Computed values

At the r2SCAN level, O-site vacancy in a low-density amorphous InGaZnO4 model (5.53 g/cm³) (average of O sites with first-shell composition In1Zn3) (remark: a learned potential made the glass; not checked against measurements) shows an energy relative to the average O site (charge +2) of 0.04 eV.